DFT results

The reaction O-ZnEt* + H2O → O-Zn(OH)* + C2H6 (co-reactant's ligand exchange; following O-H* + ZnEt2 → O-ZnEt* + C2H6; the grafted Zn is bonded to one O and two OH of the surface) on hydroxylated β-Ga₂O₃(010) with 5.8 terminal and 5.8 bridging OH/nm² (1.37 nm² cell) was studied in r2SCAN+rVV10, where its d(H–C) at the TS (bond formed) equals 1.41 Å, its d(Zn–O) at the TS (bond formed) equals 2.71 Å, its TS bond length of the O–H bond that is cleaved equals 1.27 Å, its TS bond length of the Zn–C bond that is cleaved equals 2.08 Å and its minimum possible magnitude of the imaginary frequency at the saddle point equals 1080 cm-1.
Within r2SCAN+rVV10, the reaction O-H* + AlMe2(OiPr) → O-AlMe(OiPr)* + CH4 (first ligand exchange) on hydroxylated monoclinic HfO2(001), with 7.6 bridging OH per nm² (1.06 nm² cell) is found to have a TS bond length of the new H-C bond of 1.26 Å, a TS bond length of the new Al-O bond of 1.76 Å, a TS bond length of the scissile O-H bond of 1.40 Å, a TS bond length of the scissile Al-C bond of 2.17 Å and a lower limit on ν_i of the TS imaginary mode of 614 cm-1.
Within r2SCAN+rVV10, the reaction O-H* + AlMe2Cl → O-AlMeCl* + CH4 (first ligand exchange) on α-cristobalite SiO₂(101) with single silanols (one OH per surface Si) at 4.9 per nm² (1.63 nm² cell) is found to have a d(H–C) at the TS (bond formed) of 1.53 Å, a d(Al–O) at the TS (bond formed) of 1.84 Å, a TS bond length of the O–H bond that is cleaved of 1.16 Å, a TS bond length of the Al–C bond that is cleaved of 2.07 Å and a minimum possible magnitude of the imaginary frequency at the saddle point of 1071 cm-1.
Within r2SCAN+rVV10, the reaction O-H* + HfCp(OMe)3 → O-Hf(OMe)3* + CpH (HfCp(OMe)3 = (cyclopentadienyl)trimethoxohafnium) on amorphous Al2O3 with 7.2 OH per nm² (1.11 nm² cell) (remark: crowded by its periodic images; one patch of a glass that a learned potential made; other bonds change too; the slab has a lower form) is found to have a d_TS(H–C) of the bond formed in the reaction of 1.33 Å, a d_TS(Hf–O) of the bond formed in the reaction of 2.24 Å, a d_TS(O–H) of the bond cleaved in the reaction of 1.30 Å and a lower limit on the imaginary-mode wavenumber at the TS of 889 cm-1.
Within r2SCAN+rVV10, the reaction NH3(g) + CH3* → NH2* + CH4(g) (exchange with a surface group; the molecule's H atom bonds to the surface group's C atom, and the rest of the molecule stays on the surface) at a surface Ga atom on otherwise clean GaN(11-20) (a neighbouring N bears H, 1.14 nm² cell) (remark: the saddle covers only part of the step) is found to have a d(H–C) at the TS (bond formed) of 1.27 Å, a TS bond length of the N–H bond that is cleaved of 1.58 Å, a TS bond length of the Ga–C bond that is cleaved of 2.18 Å and a minimum possible magnitude of the imaginary frequency at the saddle point of 785 cm-1.
The reaction CH3* → CH2* + H* (decomposition of an adsorbed fragment; the group's H moves to a surface C atom that is two bonds from its site) at two neighbouring atoms of a step's edge (C-CH3 and bare C) on bilayer-stepped 4H-SiC(0001), otherwise H-saturated (2.62 nm² cell) was studied in r2SCAN+rVV10, where its d(H–C) at the TS (bond formed) equals 1.48 Å, its TS bond length of the C–H bond that is cleaved equals 1.48 Å and its minimum possible magnitude of the imaginary frequency at the saddle point equals 1933 cm-1.
The reaction O-H* + Ru(C6H6)(chd) → O-Ru(C6H6)(chd·H)* (Ru(C6H6)(chd) = (benzene)(1,3-cyclohexadiene)ruthenium) on Cu₂O(100) with 5.6 bridging OH/nm² (model of native copper oxide) (1.43 nm² cell) was studied in r2SCAN+rVV10, where its d_TS(H–C) of the bond formed in the reaction equals 1.14 Å, its d_TS(Ru–O) of the bond formed in the reaction equals 2.97 Å, its d_TS(O–H) of the bond cleaved in the reaction equals 1.86 Å and its lower limit on the imaginary-mode wavenumber at the TS equals 97 cm-1.
The reaction H2(g) + CH3* → H* + CH4(g) (exchange with a surface group; the molecule's H atom bonds to the surface group's C atom, and the rest of the molecule stays on the surface) at a surface In atom on otherwise clean InP(001)-2×4 with mixed dimers (a neighbouring P bears H, 2.77 nm² cell) was studied in r2SCAN+rVV10, where its d(H–C) at the TS (bond formed) equals 1.50 Å, its transition-state interatomic distance of the H–H bond broken in the reaction equals 1.06 Å, its TS bond length of the In–C bond that is cleaved equals 2.44 Å and its minimum possible magnitude of the imaginary frequency at the saddle point equals 1548 cm-1.